[DFT (PBEsol)] Mo₄Co₄SiGe₃ (space group No. 215): net moment = 0.24 μB/atom
[PBEsol+D3(BJ)+U] EuHg (space group No. 166): net moment = 3.70 μB/atom